compound & case & method & remark & core-level Si 2p binding-energy shift (relative to the mean line inside the Si without the defect) [eV] \\
\hline
SiO2/Si(110) stack & Si atom (bonded to 1 O at 1.88 Å and 3 Si at 2.34 to 2.37 Å; 2.5 Å from the defect's centre; 0.8 Å into the Si from the interface) at interstitial H (charge +1; 1.3 Å into the amorphous SiO2 from the interface) in a stack & r2SCAN ΔSCF on HSE06 geometries & atoms' shifts narrowly missed their lab check; one small model of the interface; the frozen core made Si's shifts 12% too large in test molecules & 1.55 \\